{"compound": "monoclinic HfO₂ with a fluorinated (001) face carrying bridging fluorine at an areal density of 7.6 nm⁻²", "system": "surface Hf atom (bonded to 4 O and 2 F, and to F of the adsorbate; 1.0 Å below the adsorbate-free surface's top heavy atom) beside reacted MoF6 (split into F5Mo (on Hf and O) and F (on Hf)), θ = 0.95 nm⁻²", "method": "HSE06 ΔSCF on r2SCAN+rVV10 geometries", "remark": "its lab check passed, but had no case like this; one of several forms of this termination; the surface is metastable, as it has a lower form; other products may be lower; less sure for a transition metal in a compound", "Hf 4f7/2 BE shift from the substrate signal [eV]": 0.17}